Simulation summary

* MgNiF4 in Cmmm, no. 65, (100) face, thickness t = 13.2 Å: DFT (PBEsol) ionization potential (IP) 7.44 eV
* InGaNAs in P3m1, no. 156, (11-20) face, thickness t = 7.6 Å: DFT (PBE) ionization potential (IP) 5.08 eV
* Ge3C in P3m1, (11-20) surface, 7.3 Å film: DFT-LDA ionization potential (IP) 4.35 eV
* Ga2AlP2As in P3m1, no. 156, (11-20) face, thickness t = 5.9 Å: DFT (PBEsol) ionization potential (IP) 5.38 eV